H3TeSBr3 (P1, #1)
functional: r2SCAN+rVV10
occupation n_3p per S atom: 4.1
DOS-weighted average of E − E_VBM over occupied S 3p states: -6.11 eV
occupation n_4p per Br atom: 5.4
DOS-weighted average of E − E_VBM over occupied Br 4p states: -2.45 eV